Compound  Space group  System  Method  Result
MgSe2  Pnnm, orthorhombic  at 300 K  r2SCAN meta-GGA  cubic force at classical thermal amplitudes (% of harmonic) 21; percent of heat-carrying phonon scattering due to four-phonon processes 12; percentage of κ_lat carried by phonon coherences 1
Ba2La2Mn4O11  Cmmm, orthorhombic  at 300 K  r²SCAN+U  single-grain lattice thermal conductivity κl (a axis, 100 nm grain) 2.7 W/(m K); κL ∥ b (within one 100 nm grain) 2.5 W/(m K); c-axis κph within one 100 nm crystallite 3.8 W/(m K)